DFT results

r2SCAN+rVV10 predicts that interstitial N at the coincidence interface of tetragonal MoSi2(110) with two sheets of graphene (one solute atom per 0.71 nm², matched at 4:13 surface cells, rotated by 13.9°, graphene strained by 2.1% and 1.8%) (remark: not checked against measurements; an idealized interface, with no sites tried inside the graphene) has a segregation energy from an interstitial site in bulk MoSi2 (negative if bound) (most stable site) of -4.49 eV.
r2SCAN gives interstitial F at the (211) twin boundary in C11b MoSi2 (most stable interstitial site, one solute atom per 0.85 nm²) (remark: not checked against measurements) a segregation energy from an interstitial site in bulk MoSi2 (negative if bound) of -3.06 eV.
r2SCAN gives interstitial H at the coincidence interface of tetragonal MoSi2(110) with N-terminated WC-type TaN(0001) (most stable interstitial site, one solute atom per 0.71 nm², matched at 4:9 surface cells, rotated by 0.1°, TaN strained by 2.8% and 2.5%) (remark: not checked against measurements; an idealized interface, with no sites tried inside the TaN) a segregation energy from an interstitial site in bulk MoSi2 (negative if bound) of -1.92 eV.
RPBE gives interstitial oxygen at the commensurate interface between tetragonal-phase MoSi2(110) and silicon-terminated 3C-SiC(111) (solute coverage 1 atom per 0.71 nm², 4:9 coincidence cell, 0.1° rotation, SiC strained -2% and -2.3%) (remark: not checked against measurements; an idealized interface, with no sites tried inside the SiC) a segregation energy from an interstitial site in bulk MoSi2 (negative if bound) (most stable site) of -4.13 eV.